First-principles data

cyclo[C(CC)CCHCHCHCH]* → cyclo[C(CC)CCCHCHCH]* + H* on Ru(10-15) | rev-vdW-DF2 (remark: this method missed its lab check) | barrier height from the adsorbed reactant to the transition state 0.65 eV
reaction Ir(Cp)* → Ir* + (Cp)* on Ir(111) | optB88-vdW//rev-vdW-DF2 (remark: the same calculation in rev-vdW-DF2 missed its lab check; DFT didn't follow the whole path) | barrier height from the adsorbed reactant to the transition state 1.24 eV
CCC* + C* formation from the star isomer of C4* on the (321) surface of molybdenum, star-C4: three bare carbon atoms around a fourth | rev-vdW-DF2 (remark: this method missed its lab check) | barrier height from the adsorbed reactant to the transition state 0.21 eV
reaction TiCpNCl2* → TiCpCl2* + N* on N/Ti-terminated TiN(100) | optB88-vdW//rev-vdW-DF2 (remark: the same calculation in rev-vdW-DF2 missed its lab check; DFT didn't follow the whole path) | barrier height from the adsorbed reactant to the transition state 2.04 eV
surface reaction AlHI2_ads → AlHI_ads + I_ads on CoAl(110), Al/Co termination | r2SCAN+rVV10//rev-vdW-DF2 (remark: the same calculation in rev-vdW-DF2 missed its lab check; an adsorbate has partly split; the barrier may be too low, as DFT didn't follow the whole path; the slab's lower magnetic state isn't used) | barrier height from the adsorbed reactant to the transition state 0.27 eV
reaction Co(CH3NC(CH2)NCH3)(Me-amd)* → Co(Me-amd)* + CH3NC(CH2)NCH3* on Si-terminated CoSi2(111), Me-amd: N,N'-dimethylacetamidinate | rev-vdW-DF2 (remark: this method missed its lab check; the barrier may be too low, as DFT didn't follow the whole path) | barrier height from the adsorbed reactant to the transition state 1.02 eV
loss of one N atom from adsorbed CH2N to the surface, forming CH2* and N*, on Al-terminated CuAl2(001) (θ phase) | rev-vdW-DF2 (remark: this method missed its lab check) | barrier height from the adsorbed reactant to the transition state 1.10 eV
the reaction Ti(Cp)* → Ti(cyclo[CCHCHCHCH])* + H* on Al-terminated Al3Ti(110) | rev-vdW-DF2 (remark: this method missed its lab check) | barrier height from the adsorbed reactant to the transition state 1.70 eV
the reaction Al(acac)Cl2* → Al(acac)Cl* + Cl* on Al/Sc-terminated Al3Sc(111), acac: acetylacetonate | RPBE//rev-vdW-DF2 | barrier height from the adsorbed reactant to the transition state 0.37 eV | TS energy vs. gas-phase reactant 0.47 eV
the reaction Ta(NH)Br2* → TaBr2* + NH* on N-terminated ε-TaN(10-11) | RPBE//rev-vdW-DF2 (remark: the saddle has no imaginary mode on a rigid slab) | barrier height from the adsorbed reactant to the transition state 1.03 eV
MoOCl4* → MoOCl3* + Cl* on O-precovered, Si-terminated tetragonal MoSi2(112) (12.1 O/nm²), slab area 1.24 × 10⁻¹⁴ cm² per cell | r2SCAN+rVV10//rev-vdW-DF2 (remark: the same calculation in rev-vdW-DF2 missed its lab check on clean surfaces' barriers; the surface itself rearranges; an adsorbed state may be short-lived; it may split as it lands; the layer has a lower arrangement that the search missed; may include a further rebuilding of the surface; the top lies below the separated reactants or products) | barrier height from the adsorbed reactant to the transition state 0.16 eV
CHC* -> C2* + H* on IrSi(011) with Si termination, in the b < a < c setting | optB88-vdW//rev-vdW-DF2 (remark: the same calculation in rev-vdW-DF2 missed its lab check) | barrier height from the adsorbed reactant to the transition state 1.81 eV
IrI* -> Ir* + I* on IrAl(110) terminated by both Al and Ir | optB88-vdW//rev-vdW-DF2 (remark: the same calculation in rev-vdW-DF2 missed its lab check) | barrier height from the adsorbed reactant to the transition state 0.36 eV
the reaction SiHCH3* → SiCH3* + H* on Ru/Si-terminated CsCl-type RuSi(110) | RPBE//rev-vdW-DF2 | barrier height from the adsorbed reactant to the transition state 0.39 eV
the reaction TaHF4* → TaF4* + H* on Al-terminated Al3Ta(110) | RPBE//rev-vdW-DF2 | barrier height from the adsorbed reactant to the transition state 0.26 eV
H2(a) → 2 H(a), RhAl(110), Al/Rh termination | r2SCAN+rVV10//rev-vdW-DF2 (remark: the same calculation in rev-vdW-DF2 missed its lab check; it probably has a faster way to split) | barrier height from the adsorbed reactant to the transition state 0.00 eV | TS energy vs. gas-phase reactant -0.72 eV
surface reaction CH2NCH(a) → CH2(a) + HCN(a) on NiSi(010) terminated by both Ni and Si atoms (cell with b < a < c) | rev-vdW-DF2 (remark: this method missed its lab check) | barrier height from the adsorbed reactant to the transition state 1.29 eV
PF2O(a) → PF2(a) + O(a) on the Rh(211) facet | RPBE//rev-vdW-DF2 | barrier height from the adsorbed reactant to the transition state 0.96 eV
elementary step SiH2Cl2* + * → SiH2Cl* + Cl* on NiSi2(111) with Si termination | optB88-vdW//rev-vdW-DF2 (remark: the same calculation in rev-vdW-DF2 missed its lab check) | barrier height from the adsorbed reactant to the transition state 0.60 eV | TS energy vs. gas-phase reactant 0.15 eV
reaction Ti(cyclo[CCHCHCHCH])Cl3* → TiCl3* + cyclo[CCHCHCHCH]* on Si-terminated C54-TiSi2(111) | rev-vdW-DF2 (remark: this method missed its lab check) | barrier height from the adsorbed reactant to the transition state 1.10 eV
Hf(HBr)NBr(a) → HfNBr(a) + HBr(a), HfN(100), Hf/N termination | optB88-vdW//rev-vdW-DF2 (remark: the same calculation in rev-vdW-DF2 missed its lab check; the program warned about an electronic state; freeing the products takes more than this barrier; a reactant or product has no intact minimum; further bonds break past the saddle) | barrier height from the adsorbed reactant to the transition state 0.21 eV
the reaction Ta(CH3)3Cl2* → Ta(CH3)3Cl* + Cl* on Si-terminated TaSi2(10-12) | RPBE//rev-vdW-DF2 (remark: the reactant is unbound in this method, so this means little) | barrier height from the adsorbed reactant to the transition state 0.22 eV
dissociation of adsorbed NH into adsorbed H and N on the Al-terminated γ-TiAl(110) surface | optB88-vdW//rev-vdW-DF2 (remark: the same calculation in rev-vdW-DF2 missed its lab check) | barrier height from the adsorbed reactant to the transition state 0.96 eV
Zn(C2H5)* → Zn* + C2H5* on Cu(111) | optB88-vdW//rev-vdW-DF2 (remark: the same calculation in rev-vdW-DF2 missed its lab check) | barrier height from the adsorbed reactant to the transition state 0.96 eV